Computed values

elemental silver (space group No. 225), isolated 1.42 nm thick (111) slab, 6 atomic layers, 300 K, current along [10-1]
functional: DFT (r2SCAN)
remark: not checked against measurements
ballistic conductance per width G/W at -0.2 eV relative to the Fermi level: 16.4 G₀/nm
ballistic conductance per width G/W at -0.1 eV relative to the Fermi level: 16.6 G₀/nm
ballistic conductance per width G/W at +0.1 eV relative to the Fermi level: 16.8 G₀/nm
ballistic conductance per width G/W at +0.2 eV relative to the Fermi level: 17.0 G₀/nm

N at the Σ3 symmetric tilt boundary with (112) boundary plane and [11̄0] tilt axis in fcc Ir, one solute atom per 0.72 nm²
functional: DFT-PBEsol
remark: only its sign in r2SCAN was checked against measurements
change in ideal work of separation per segregant atom, Rice-Wang thermodynamic model, segregant at its most favourable site on either fracture surface (negative if embrittling): -2.75 eV

8-formula-unit perovskite SrTiO₃ cell containing 1 Y and 1 Ta in place of Ti atoms, lowest arrangement found, stress-free, space group P1, pseudocubic axes a ≤ b ≤ c
functional: DFT-PBEsol
remark: not checked against measurements; omits the quantum motion that keeps real SrTiO3 non-polar; includes local shifts around the defects
average Ti polar off-centering along a: 0.079 Å
polar displacement parallel to b averaged over titanium sites: 0.083 Å
mean Ti polar displacement ⟨uc⟩: 0.144 Å

gaseous B(SiH3), name: (silyl)boron
functional: ωB97M-V//ωB97X-D3(BJ)
remark: a structure keeps a stray imaginary mode
energy of the relaxed cation relative to the cation at the neutral geometry: -0.25 eV
E(anion//anion) − E(anion//neutral): -0.16 eV

clean (0001) facet of Ru, reaction [C6H15O3Si]* + Ru(EtCp)2 → EtCp* + [C6H15O3Si]Ru(EtCp)* (Ru(EtCp)2 = bis(ethylcyclopentadienyl)ruthenium) at a full inhibitor layer of trimethoxy(propyl)silane (bound by Si(nPr)(OMe)3 → SiC6H15O3* + ½ H2; 1.9 per nm²), 1.57 nm² cell
functional: rev-vdW-DF2//r²SCAN+rVV10
remark: not checked against measurements; a higher saddle may lie on the way
saddle-point energy relative to the isolated reactants: 3.29 eV
reaction barrier from the adsorbed state: 4.04 eV

a free-standing (110) film of 10 cation layers cut from polar orthorhombic (Pca21) ZrO2, polar axis c, bare
functional: r²SCAN on r²SCAN+rVV10 geometries
remark: not checked against measurements
specific surface energy (mean of both faces): 1.66 J/m2
relative energy with the bulk monoclinic (P21/c) phase set to zero: 434.2 meV per cation
bulk energy of the parent phase with respect to monoclinic P21/c bulk: 50.0 meV per cation
size of the vacuum-level shift from one face to the other: 0.00 eV

L12 TaRh3 (space group Pm-3m)
functional: PBEsol + Boltzmann transport
remark: the same calculation in r2SCAN missed its lab check
intrinsic (phonon-limited) resistivity ρ at 295 K: 7.93 μΩ cm
intrinsic (phonon-limited) resistivity ρ at 373 K: 10.3 μΩ cm
intrinsic (phonon-limited) resistivity ρ at 673 K: 19.2 μΩ cm

gaseous MoF2Cl3⁻, triplet, anion of: trichlorodifluoromolybdenum
functional: ωB97X-D3(BJ)
θ_max(Cl–Mo–F): 119 °
θ_F-Mo-F: 121 °

gas-phase reaction GaCp + H2O → Ga(OH) + CpH
functional: transition-state theory on CCSD(T)//PBE0-D3(BJ)
remark: not checked against measurements; the barrier from the reactants' complex may be much higher
log10(k′/s⁻¹), with k′ the pseudo-first-order rate constant at 100 Pa co-reactant and 200 °C: -5.7
log10(k′/s⁻¹), with k′ the pseudo-first-order rate constant at 100 Pa co-reactant and 300 °C: -4.1
log10(k′/s⁻¹), with k′ the pseudo-first-order rate constant at 100 Pa co-reactant and 400 °C: -3.0

HfO2/SiO2 on Si(001) (model 2), O atom (bonded to 2 Si at 1.59 to 1.63 Å with an angle of 147°; 3.0 Å into the amorphous SiO2 from the SiO2/HfO2 interface nearest the channel's lower face) in a stack
functional: HSE06 ΔSCF
remark: atoms' shifts narrowly missed their lab check; one small model of the interface
ΔBE(O 1s) vs. the interior mean of the a-SiO₂ on the channel's top surface: -0.15 eV

Cl-terminated Si₀.₅Ge₀.₅(100)-(2×1) (one Cl per dimer atom), one impact of a neutral 25 eV Ar atom, incident along the normal, on a line that passes 1.58 Å from Cl 1.9 Å above the top and 1.82 Å from Si 2.5 Å below the top, slab at 0 K, depths below the host's highest atom, negative above it
functional: r²SCAN molecular dynamics
remark: the total energy wasn't well conserved; one trajectory, not a mean
E_kin,slab(t = 33.3 fs): 4.41 eV
E_kin,slab(t = 41.2 fs): 7.45 eV
E_kin,slab(t = 85.5 fs): 6.02 eV
E_kin,slab(t = 190.2 fs): 6.48 eV
E_kin,slab(t = 271.2 fs): 9.82 eV
E_kin,slab(t = 352.2 fs): 7.10 eV

rearranged form of fluorinated β-Ga2O3(010), with terminal F and bridging F, after replacing 2.2 O per nm² by 2 F each, 1.37 nm² cell
functional: r²SCAN+rVV10
remark: a rebuilt layer, which a real surface needn't reach
Q_Bader (mean) of added F bound to 2 Ga: -0.75 e
mean length of the F-Ga bonds formed by added F with Ga coordination number 2: 1.914 Å

gaseous GeCl3(NSi2H6), NSi2H6: disilylamido
functional: PBE0-D3(BJ)
permanent dipole moment: 1.61 D
ε_HOMO: -8.25 eV
theoretical E_LUMO − E_HOMO: 6.41 eV
zero-point energy (ZPE): 161.5 kJ/mol
standard entropy S° at 298 K: 460 J/(mol K)
harmonic frequency of the mode with the highest IR intensity: 923 cm^-1

Cr23C6-type Ni₂₃B₆
functional: optB88-vdW//rev-vdW-DF2
remark: only collinear orders in a small cell were searched
total magnetic moment per formula unit: 1.47 μB
site magnetic moment (max.): 0.32 μB

W(100) without adsorbates, one impact of a neutral 8 eV He atom, incident along the normal, on a line that passes 0.55 Å from W at the top and 1.49 Å from W 1.5 Å below the top, slab at 0 K, at the moment of the greatest force on the projectile
functional: r²SCAN+rVV10 on r²SCAN geometries
remark: not checked against measurements; one trajectory, not a mean
potential energy referenced to the undisturbed surface and a distant projectile: 6.81 eV

e + FeCl(CO) → CO + FeCl+ + 2e (dissociative ionization, gas phase)
functional: ωB97M-V//ωB97X-D3(BJ)
remark: not checked against measurements
thermochemical threshold at 0 K: 9.37 eV